Calculated properties

1. a-InZnO (In:Zn = 2:1), O atom (neighbours In at 2.02 Å (which has 4 O), In at 2.08 Å (5 O), In at 2.32 Å (6 O), In at 2.44 Å (6 O); 2.48 Å from the defect) at an O vacancy (charge +2; the missing O was bonded to 3 In; nearest metals In at 2.3 Å, In at 2.3 Å, In at 2.4 Å, Zn at 3.1 Å and In at 3.6 Å): LAK on r2SCAN geometries (remark: such values missed their lab check; a learned potential made the glass) quadrupole coupling C_Q of ¹⁷O -2.41 MHz, field-gradient asymmetry η 0.73
2. amorphous In-Ga oxide (In:Ga = 1:1), O atom (neighbours Ga at 2.01 Å (which has 4 O), In at 2.17 Å (5 O), In at 2.19 Å (6 O), In at 2.22 Å (5 O); 1.63 Å from the defect) at an O vacancy (charge +2; the missing O was bonded to 4 In; nearest metals In at 2.1 Å, In at 2.2 Å, In at 2.2 Å, In at 2.2 Å and Ga at 3.4 Å): LAK on r2SCAN geometries (remark: such values missed their lab check; a learned potential made the glass) quadrupole coupling C_Q of ¹⁷O 2.07 MHz, field-gradient asymmetry η 0.30
3. amorphous In-Ga oxide (In:Ga = 1:5), O atom (bonded to 1 In and 2 Ga; 3.19 Å from the defect) at an O vacancy holding one H (charge -1; as H on metal; the missing O was bonded to 3 Ga; nearest metals Ga at 1.6 Å, Ga at 1.8 Å, Ga at 2.5 Å, Ga at 3.4 Å and Ga at 3.6 Å): LAK on r2SCAN geometries (remark: such values missed their lab check; a learned potential made the glass; metals trap two of the electrons, and in HSE06 such forms are almost never as stable as charge +1) quadrupole coupling C_Q of ¹⁷O 7.22 MHz
4. a-GaZnO (Ga:Zn = 5:1), O atom (bonded to 3 Ga; 2.90 Å from the defect) at an O vacancy with one H 3.9 Å away (charge -1; as H on metal; the missing O was bonded to 2 Ga and 2 Zn; the metals nearest to the vacant site are Ga at 1.4 Å, Ga at 1.7 Å, Ga at 2.1 Å, Ga at 3.0 Å and Ga at 3.6 Å): HSE06 on r2SCAN geometries (remark: such values missed their lab check; a learned potential made the glass; metals trap two of the electrons) quadrupole coupling C_Q of ¹⁷O 6.71 MHz
5. am-Ga$_2$O$_3$, O atom (bonded to 3 Ga at 1.82 to 1.94 Å) (the lower in coupling of 2 such), pristine structure from quench run 8: r2SCAN (remark: such values missed their lab check; a learned potential made the glass) quadrupole coupling C_Q of ¹⁷O 4.25 MHz, field-gradient asymmetry η 0.88
6. a-In–Ga–Zn–O with cation ratio In:Ga:Zn = 2:3:1, O atom (bonded to 2 In and 1 Ga; 2.55 Å from the defect) at an O vacancy (charge 0; the missing O was bonded to 3 In and 1 Ga; nearest metals In at 1.7 Å, In at 2.3 Å, Ga at 2.5 Å, Ga at 2.8 Å and In at 2.8 Å): HSE06 on r2SCAN geometries (remark: such values missed their lab check; a learned potential made the glass) quadrupole coupling C_Q of ¹⁷O 4.83 MHz
7. a-InGaO (In:Ga = 1:2), O atom (bonded to 2 In and 1 Ga; 2.37 Å from the defect) at an O vacancy holding two H (charge +2; as one H on metal and a hydroxyl; the missing O was bonded to 2 In and 1 Ga; nearest metals Ga at 1.9 Å, In at 2.3 Å, In at 2.4 Å, In at 3.4 Å and Ga at 3.5 Å): LAK on r2SCAN geometries (remark: such values missed their lab check; a learned potential made the glass; includes a lasting rearrangement of the glass) quadrupole coupling C_Q of ¹⁷O 4.79 MHz
8. amorphous In-Zn oxide (In:Zn = 1:2), O atom (bonded to 3 In; 3.25 Å from the defect) at interstitial H (charge -1; as a hydroxyl; nearest metals In at 2.5 Å, In at 2.6 Å, In at 2.8 Å, In at 2.9 Å and In at 3.3 Å): LAK on r2SCAN geometries (remark: such values missed their lab check; a learned potential made the glass; metals trap two of the electrons, and in HSE06 such forms are almost never as stable as charge +1; includes a lasting rearrangement of the glass) quadrupole coupling C_Q of ¹⁷O 4.59 MHz
9. a-GaZnO (Ga:Zn = 1:1), O atom (bonded to 3 Ga and 1 Zn; to 2 Ga and 1 Zn without the defect; 3.81 Å from the defect) at interstitial H (charge -1; as a hydroxyl; nearest metals Zn at 2.6 Å, Ga at 2.6 Å, Zn at 2.7 Å, Zn at 2.8 Å and Ga at 2.9 Å): r2SCAN (remark: such values missed their lab check; a learned potential made the glass; metals trap two of the electrons) quadrupole coupling C_Q of ¹⁷O 1.55 MHz, field-gradient asymmetry η 0.29
10. a-InZnO (In:Zn = 1:5), O atom (bonded to 1 In and 3 Zn at 1.88 to 2.30 Å), pristine structure from quench run 3: HSE06 on r2SCAN geometries (remark: such values missed their lab check; a learned potential made the glass) quadrupole coupling C_Q of ¹⁷O 2.96 MHz
11. a-InGaO (In:Ga = 2:1), O atom (bonded to 3 Ga at 1.86 to 2.07 Å), pristine structure from quench run 5: HSE06 on r2SCAN geometries (remark: such values missed their lab check; a learned potential made the glass) quadrupole coupling C_Q of ¹⁷O -4.27 MHz
12. a-InZnO (In:Zn = 5:1), O atom (bonded to 4 In; 3.86 Å from the defect) at interstitial H (charge -1; as H on metal; nearest metals In at 1.7 Å, In at 1.8 Å, In at 2.7 Å, Zn at 3.4 Å and Zn at 3.6 Å): r2SCAN (remark: such values missed their lab check; a learned potential made the glass; usually not the lowest form at this charge) quadrupole coupling C_Q of ¹⁷O 1.48 MHz, field-gradient asymmetry η 0.20